First-principles data

When the (100) face of tetragonal NbWO4 (I-4m2, tetragonal) (6.0 Å film) is calculated with PET-OMAD-S (machine-learned potential), the surface energy is 1.43 J m-2. When the (100) surface of cristobalite-type BAsO4 (I-4) (6.9 Å film) is calculated with r²SCAN, the surface energy is 1.96 J m-2. We ran PBE+D3 on the (010) face of monoclinic BaPSe3 (P21/c, monoclinic) (4.1 Å film) (remark: doubtful: it includes the strain energy of another functional's geometry) and found that its surface energy is 0.50 J m-2. We ran PBEsol on the (111) surface of cubic SrF2 (Fm-3m) (16.6 Å film) and found that its surface energy is 0.37 J m-2. In experiments on the (111) surface of SrF2 (Fm-3m), the surface energy is 0.356 J/m² (single crystal, (111) face, cleavage). When the (010) face of monoclinic NaOH (5.1 Å film) is calculated with PBE+D3 (remark: doubtful: it includes the strain energy of another functional's geometry), the surface energy is 0.74 J m-2. We ran MACE-MPA-0+D3(BJ) (machine-learned potential) on the (100) face of orthorhombic InGaSTe (Pmn21, orthorhombic) (6.1 Å film) and found that its surface energy is 0.64 J m-2. We ran PBEsol on the (001) surface of CrFe2 (Fmmm) (5.9 Å film) (remark: not the ground state) and found that its surface energy is 2.95 J m-2. When the (110) face of tetragonal SnSiO4 (I41/amd, tetragonal) (7.0 Å film) is calculated with LDA (remark: doubtful: it includes the strain energy of another functional's geometry), the surface energy is 1.43 J m-2. When the (11-20) face of hexagonal BaS (P63/mmc, hexagonal) (6.6 Å film) is calculated with r²SCAN, the surface energy is 0.72 J m-2. When the (11-20) face of rhombohedral NaHFCl (R3m, rhombohedral) (6.1 Å film) is calculated with r²SCAN, the surface energy is 0.16 J m-2. When the (11-20) face of trigonal HgSnNP (P3m1, trigonal) (7.9 Å film) is calculated with PBEsol (remark: doubtful: it includes the strain energy of another functional's geometry), the surface energy is 0.60 J m-2. When the (100) face of orthorhombic PbGeSSe (Pmn21, orthorhombic) (8.0 Å film) is calculated with LDA (remark: doubtful: it includes the strain energy of another functional's geometry), the surface energy is 0.37 J m-2.